1. orthorhombic Ga₂AuPd₆ [Fmmm]: r2SCAN meta-GGA interband contribution to ε2 at 3 eV 9.3, interband contribution to ε2 at 5 eV 5.7